Simulation summary

Within r²SCAN, a Ga atom (bonded to 4 O; 3.18 Å from the defect) at an O vacancy with two H 2.2 and 4.7 Å away (charge +2; as one H on metal and a hydroxyl; the missing O was bonded to 2 In, 1 Ga and 1 Zn; the metals nearest to the vacant site are Zn at 2.0 Å, Ga at 2.1 Å, In at 2.5 Å, In at 2.9 Å and Ga at 3.2 Å) in amorphous In-Ga-Zn-O (In:Ga:Zn = 1:2:1) (remark: such values missed their lab check; a learned potential made the glass) is found to have a C_Q(⁷¹Ga) of 14.5 MHz and an electric field gradient asymmetry parameter of 0.54.
A Ga atom (bonded to 5 O at 1.85 to 2.10 Å) in In-Ga-O in the amorphous phase (In:Ga at. ratio 1:5) (defect-free, melt-quenched sample 6) was studied in r²SCAN with semicore states (remark: such values missed their lab check; a learned potential made the glass), where its C_Q(⁷¹Ga) equals -22.0 MHz.
Within r²SCAN with semicore states, a Ga atom (bonded to 5 O at 1.85 to 2.05 Å) in amorphous In-Ga-Zn-O (In:Ga:Zn = 2:3:1) (defect-free, melt-quenched sample 3) (remark: such values missed their lab check; a learned potential made the glass) is found to have a C_Q(⁷¹Ga) of 7.4 MHz.
A Ga atom (bonded to 5 O; 3.14 Å from the defect) at interstitial H (charge -1; as H on metal; nearest metals In at 1.8 Å, In at 2.3 Å, Ga at 2.4 Å, Ga at 2.7 Å and Ga at 3.1 Å) in amorphous In-Ga-Zn-O (In:Ga:Zn = 1:3:2) was studied in r²SCAN (remark: such values missed their lab check; a learned potential made the glass; usually not the lowest form at this charge; includes a lasting rearrangement of the glass), where its C_Q(⁷¹Ga) equals -22.2 MHz and its electric field gradient asymmetry parameter equals 0.39.
Within r²SCAN, a Ga atom (bonded to 5 O; 3.78 Å from the defect) at an O vacancy holding one H (charge -1; as H on metal; the missing O was bonded to 3 Ga; nearest metals Ga at 1.9 Å, Ga at 2.0 Å, Ga at 2.5 Å, Ga at 2.9 Å and Zn at 3.0 Å) in amorphous Ga-Zn oxide (Ga:Zn = 5:1) (remark: such values missed their lab check; a learned potential made the glass; metals trap two of the electrons; includes a lasting rearrangement of the glass; the sign means little, as η is near 1) is found to have a C_Q(⁷¹Ga) of 15.0 MHz and an electric field gradient asymmetry parameter of 0.96.
A Ga atom (bonded to 4 O; 3.51 Å from the defect) at an O vacancy (charge 0; the missing O was bonded to 2 Ga and 1 Zn; nearest metals Ga at 1.4 Å, Ga at 1.7 Å, Zn at 2.3 Å, Ga at 3.1 Å and Ga at 3.1 Å) in Ga-Zn-O in the amorphous phase (Ga:Zn at. ratio 2:1) was studied in HSE06 on r²SCAN geometries (remark: such values missed their lab check; a learned potential made the glass), where its C_Q(⁷¹Ga) equals 16.9 MHz.
A Ga atom (bonded to 5 O; 2.70 Å from the defect) at interstitial H (charge +1; as a hydroxyl; nearest metals Ga at 2.2 Å, Ga at 2.4 Å, Ga at 2.7 Å, Ga at 2.7 Å and Ga at 2.8 Å) in In-Ga-O in the amorphous phase (In:Ga at. ratio 1:2) was studied in LAK on r²SCAN geometries (remark: such values missed their lab check; a learned potential made the glass; includes a lasting rearrangement of the glass), where its C_Q(⁷¹Ga) equals 28.9 MHz.
Within r²SCAN, a Ga atom (bonded to 4 O; 3.49 Å from the defect) at interstitial H (charge -1; as H on metal; nearest metals Zn at 1.7 Å, Zn at 1.8 Å, Ga at 3.0 Å, Ga at 3.1 Å and Ga at 3.1 Å) in Ga-Zn-O in the amorphous phase (Ga:Zn at. ratio 1:1) (remark: such values missed their lab check; a learned potential made the glass; usually not the lowest form at this charge) is found to have a C_Q(⁷¹Ga) of 13.1 MHz and an electric field gradient asymmetry parameter of 0.53.
A Ga atom (bonded to 6 O; 3.87 Å from the defect) at interstitial H (charge -1; as H on metal; nearest metals Ga at 1.5 Å, In at 2.3 Å, Ga at 3.2 Å, In at 3.3 Å and Ga at 3.3 Å) in In-Ga-O in the amorphous phase (In:Ga at. ratio 1:1) was studied in LAK on r²SCAN geometries (remark: such values missed their lab check; a learned potential made the glass; usually not the lowest form at this charge), where its C_Q(⁷¹Ga) equals 6.1 MHz.
Within r²SCAN, a Ga atom (bonded to 4 O; 2.37 Å from the defect) at interstitial H (charge -1; as a hydroxyl; nearest metals Ga at 2.4 Å, Ga at 2.5 Å, Ga at 2.6 Å, Ga at 3.0 Å and In at 3.1 Å) in amorphous In-Ga-Zn-O (In:Ga:Zn = 1:4:1) (remark: such values missed their lab check; a learned potential made the glass; metals trap two of the electrons, and in HSE06 such forms are almost never as stable as charge +1) is found to have a C_Q(⁷¹Ga) of 8.9 MHz and an electric field gradient asymmetry parameter of 0.14.
Within HSE06 on r²SCAN geometries, a Ga atom (bonded to 5 O; 3.39 Å from the defect) at two interstitial H from a split H2 (charge 0; as one H on metal and a hydroxyl; the metals nearest to either H are Zn at 1.7 Å, In at 2.1 Å, Zn at 2.5 Å, Zn at 2.5 Å and In at 2.7 Å) in melt-quenched amorphous InGaZnO4 (quench rate 270 K/ps) (remark: such values missed their lab check; a learned potential made the glass) is found to have a C_Q(⁷¹Ga) of -25.8 MHz.
Within HSE06 on r²SCAN geometries, a Ga atom (bonded to 5 O; 3.79 Å from the defect) at interstitial H (charge +1; as a hydroxyl; nearest metals Ga at 2.3 Å, Ga at 2.4 Å, Ga at 2.7 Å, Ga at 2.7 Å and Ga at 3.0 Å) in a-Ga2O3 (remark: such values missed their lab check; a learned potential made the glass; the sign means little, as η is near 1) is found to have a C_Q(⁷¹Ga) of -20.9 MHz.
A Ga atom (bonded to 4 O; 2.82 Å from the defect) at an O vacancy (charge +2; the missing O was bonded to 2 In, 1 Ga and 1 Zn; nearest metals Zn at 2.0 Å, Ga at 2.5 Å, In at 2.6 Å, In at 2.7 Å and Ga at 2.8 Å) in amorphous In-Ga-Zn oxide (In:Ga:Zn = 2:1:2) was studied in LAK on r²SCAN geometries (remark: such values missed their lab check; a learned potential made the glass), where its C_Q(⁷¹Ga) equals 14.6 MHz.
A Ga atom (neighbours O at 1.80, 1.89 and 1.90 Å; H at 1.60 Å; nearest metal Zn at 3.05 Å; 1.6 Å from the defect) at an O vacancy holding one H (charge -1; as H on metal; the missing O was bonded to 3 In and 1 Ga; nearest metals In at 2.0 Å, Ga at 2.1 Å, In at 2.2 Å, In at 2.2 Å and Zn at 3.3 Å) in amorphous In-Ga-Zn-O (In:Ga:Zn = 3:1:2) was studied in r²SCAN (remark: such values missed their lab check; a learned potential made the glass; it may ionize in a larger cell; metals trap two of the electrons, and in HSE06 such forms are almost never as stable as charge +1), where its C_Q(⁷¹Ga) equals 26.5 MHz and its electric field gradient asymmetry parameter equals 0.71.
A Ga atom (bonded to 4 O at 1.82 to 1.90 Å) in In-Ga-O in the amorphous phase (In:Ga at. ratio 3:1) (defect-free, melt-quenched sample 7) was studied in LAK on r²SCAN geometries (remark: such values missed their lab check; a learned potential made the glass), where its C_Q(⁷¹Ga) equals 14.6 MHz.
Within r²SCAN with semicore states, a Ga atom (bonded to 5 O at 1.87 to 2.14 Å) in In-Ga-O in the amorphous phase (In:Ga at. ratio 2:1) (defect-free, melt-quenched sample 8) (remark: such values missed their lab check; a learned potential made the glass) is found to have a C_Q(⁷¹Ga) of 16.7 MHz.
Within r²SCAN with semicore states, a Ga atom (bonded to 4 O at 1.82 to 1.86 Å) (the higher in coupling of 2 such) in amorphous Ga-Zn oxide (Ga:Zn = 1:2) (defect-free, quenched sample 7) (remark: such values missed their lab check; a learned potential made the glass) is found to have a C_Q(⁷¹Ga) of 12.0 MHz.
A Ga atom (bonded to 4 O; 3.73 Å from the defect) at an O vacancy holding one H (charge +1; as H on metal; the missing O was bonded to 1 In, 1 Ga and 2 Zn; nearest metals Ga at 1.9 Å, Zn at 2.3 Å, In at 2.5 Å, Zn at 2.6 Å and Ga at 3.2 Å) in amorphous In-Ga-Zn-O (In:Ga:Zn = 3:2:1) was studied in HSE06 on r²SCAN geometries (remark: such values missed their lab check; a learned potential made the glass; includes a lasting rearrangement of the glass), where its C_Q(⁷¹Ga) equals -23.2 MHz.
Within LAK on r²SCAN geometries, a Ga atom (bonded to 5 O at 1.88 to 2.10 Å) (the higher in coupling of 2 such) in amorphous In-Ga-Zn oxide (In:Ga:Zn = 2:1:1) (defect-free, quenched sample 8) (remark: such values missed their lab check; a learned potential made the glass) is found to have a C_Q(⁷¹Ga) of -16.7 MHz.
A Ga atom (bonded to 5 O; 2.37 Å from the defect) at interstitial H (charge -1; as H on metal; nearest metals Zn at 1.7 Å, Zn at 1.9 Å, In at 2.3 Å, Ga at 2.4 Å and Zn at 3.1 Å) in amorphous In-Ga-Zn-O (In:Ga:Zn = 5:1:3) was studied in r²SCAN (remark: such values missed their lab check; a learned potential made the glass; usually not the lowest form at this charge), where its C_Q(⁷¹Ga) equals 21.1 MHz and its electric field gradient asymmetry parameter equals 0.89.